PET-OMat-S (machine-learned potential) run on La3PtGa5 (P-62m) finished: heat of formation = -0.73 eV/atom
HSE06+D3(BJ) run on C22H32S4 (P-1, No. 2) (remark: doubtful: it includes the strain energy of another functional's geometry) finished: heat of formation = -0.11 eV/atom
r2SCAN meta-GGA run on Ir2NiSi2 (P3m1, No. 156) finished: heat of formation = -0.25 eV/atom
GGA-PBEsol run on Ga6InP6Sb (R3m, No. 160) finished: heat of formation = -0.29 eV/atom
GGA-PBEsol run on Y2TiHf3Ir6 (Immm) finished: heat of formation = -0.81 eV/atom
HSE06 hybrid DFT run on Ti4S2Te3Se3 (Pm, No. 6) (remark: doubtful: it includes the strain energy of another functional's geometry) finished: heat of formation = -1.05 eV/atom
MACE-MPA-0 (machine-learned potential) run on Mo3RhPt2 (P3m1, No. 156) finished: heat of formation = 0.01 eV/atom
r2SCAN+rVV10 run on Cs3NaNb4O12 (Im-3m) finished: heat of formation = -2.64 eV/atom
HSE06 hybrid DFT run on Pb4S3Te (Cmmm, No. 65) (remark: doubtful: it includes the strain energy of another functional's geometry) finished: heat of formation = -0.49 eV/atom
r2SCAN meta-GGA run on TiNi4S4 (I-42m, No. 121) finished: heat of formation = -0.66 eV/atom
BEEF-vdW run on RhGe4 (P3_121, No. 152) finished: heat of formation = -0.14 eV/atom
SevenNet-0 (machine-learned potential) run on SrMg2As2O8 (R-3, No. 148) finished: heat of formation = -2.13 eV/atom